DFT results

HSE06 predicts that the Cs4KH5(11-20) surface [R-3m, #166] (6.5 Å film) has an E_vac − E_VBM of 3.48 eV.
PBEsol gives the (100) surface of BiVO4 (bismuth vanadate) [C2, #5] (12.6 Å film) an E_vac − E_VBM of 7.95 eV.
HSEsol gives the Ti2Se3(10-11) surface [R-3c, #167] (10.3 Å film) an E_vac − E_VBM of 5.24 eV.
r²SCAN predicts that a freestanding sheet of Zr2TiSe6 [P-31m, #162] (2 layers) has an E_vac − E_VBM of 5.72 eV.
HISS predicts that the Al5P3As2(100) surface [C2, #5] (13.2 Å film) has an E_vac − E_VBM of 5.66 eV.
TASK gives the HfSnS3Se(110) surface [Imm2, #44] (10.4 Å film) an E_vac − E_VBM of 6.28 eV.
rVV10 gives a freestanding sheet of As2O3 (arsenic trioxide) [C2, #5] (4 layers) an E_vac − E_VBM of 6.07 eV.
PBEsol gives the La4Bi2AsN2(010) surface [C2/m, #12] (8.3 Å film) an E_vac − E_VBM of 2.59 eV.